Computed values

| Formula | System | Theory | Remark | Arrhenius desorption activation energy of the intact molecule at 250 °C [eV] | log10(ν$_{des}$ / s⁻¹) for desorption of the intact molecule at 250 °C | log10[k$_{des}$,mol (s⁻¹)] at 150 °C | log10[k$_{des}$,mol (s⁻¹)] at 250 °C |
|---|---|---|---|---|---|---|---|
| methylated amorphous SiO2 (a model of SiOCH), with 2.8 Si-CH3 and 1.4 OH per nm² | tricarbonyl(1,3-cyclohexadiene)ruthenium adsorbed, 1.45 nm² cell | transition-state theory on r2SCAN+rVV10 | not checked against measurements; one patch of a glass that a learned potential made; the slab may have a lower form | 0.57 | 18.3 | 11.5 | 12.8 |